According to r2SCAN meta-GGA, substitutional lead on the arsenic site (Pb_As) in tetragonal MnPd5As in P4/mmm (on 1 of 4 sublattice sites) has a density of states within about 0.4 eV of the Fermi level of 0.353 states/eV per atom, a spin polarisation near the Fermi level of 17.14 %, a net spin moment of the cell of 18.15 μB and a largest spin moment on one atom of 4.327 μB.

According to DFT (PBEsol), monoclinic Hf2TiN2 in C2/m has a density of states within about 0.4 eV of the Fermi level of 0.453 states/eV per atom.

At the r2SCAN meta-GGA level, a neutral missing titanium atom (V_Ti) (site 1 of 4) in monoclinic Ti4Nb3 in P21/m (28-atom host supercell) shows a density of states within about 0.4 eV of the Fermi level of 1.336 states/eV per atom.

According to HSE06 hybrid DFT, a neutral Ti vacancy in Ta2WTiC4 in Cmmm (32-atom cell) has a density of states within about 0.4 eV of the Fermi level of 0.266 states/eV per atom.